First-principles data

With vdW-DF-cx, we obtain for NiRu₂Fe₂ in I4mm, tetragonal a calculated band-gap energy of 0.0 eV.